crystal & symmetry & theory & remark & N(E) within ~0.2 eV of E$_{F}$ [states/eV per atom] \\
\hline
Sn$_{4}$CGe$_{3}$ & P3m1 & r²SCAN-L & doubtful & 0.253 \\